First-principles data

(100) ZnIn₂GeN₄ surface (I-42m, no. 121), thickness t = 7.1 Å
functional: HISS
theoretical direct band gap: 0.632 eV

CaNiIn₂, slab cut parallel to the (001) plane, thickness ~8 Å, Al replacing the outermost In atoms
functional: HSE06 hybrid DFT
theoretical bandgap: 0.00 eV

Cs2WBr6 (Fm-3m), (111) surface, 12.2 Å film
functional: DFT (PBEsol)
WF: 4.04 eV

Cs2MgI4 (I4/mmm)
functional: DFT (PBEsol)
single-crystal elastic constant C44: 2.34 GPa
Voigt-Reuss-Hill Poisson ratio ν_VRH: 0.326
polycrystalline P-wave velocity: 2.199 km s⁻¹
transverse wave speed cT in a polycrystalline solid: 1.117 km s⁻¹
θD from the mean sound velocity: 105.0 K